{"compound": "CrPt5", "space_group": "P4/mmm", "system": "+0.5% biaxial strain in the (001) plane", "method": "WC", "magnetic moment [μB/atom]": 0.08}
{"compound": "PdCoIn4", "space_group": "P4/mmm", "method": "PBEsol", "mean atomic volume [Å3/atom]": 20.2}
{"compound": "C6H12Cl2HgN4Te3", "space_group": "P-1", "method": "HSE06+D3", "D_calc [g/cc]": 3.285, "average nearest-neighbor distance [Å]": 1.344, "a [Å]": 8.148, "b lattice parameter [Å]": 8.511, "lattice constant c [Å]": 12.97, "mean first-shell distance at the Te site [Å]": 2.054}
{"compound": "ZrGa2-type TiAl2", "method": "SevenNet-0 (machine-learned potential)", "ΔH_f [eV atom⁻¹]": -0.47}
{"compound": "Ca2Ag5Al2", "space_group": "P4/mmm", "method": "HSE06", "remark": "doubtful: it includes the strain energy of another functional's geometry", "ΔH_f [eV atom⁻¹]": -0.19}
{"compound": "Mn3Co2", "space_group": "C2/c", "method": "PBEsol", "D(E) averaged from about 0.2 eV below to about 0.2 eV above E_F [states/eV per atom]": 1.350, "modulus of rigidity (Hill average) [GPa]": 166.7, "polycrystalline Young's modulus (Hill) [GPa]": 424.0, "Hill-averaged Poisson ratio": 0.272, "longitudinal sound velocity v_l (polycrystalline) [km s⁻¹]": 7.554, "shear sound speed (polycrystalline) [km s⁻¹]": 4.230}
{"compound": "Ta2IrCo3Ni2", "space_group": "Cmmm", "method": "MACE-MPA-0 (machine-learned potential)", "remark": "without LO-TO splitting", "highest Γ-point phonon frequency [cm^-1]": 263}
{"compound": "ordered Hg0.5Cd0.5Se0.5Te0.5", "space_group": "Pmn21", "system": "lattice fixed to that of HgZnSeTe", "method": "PBEsol", "theoretical band gap [eV]": 0.00}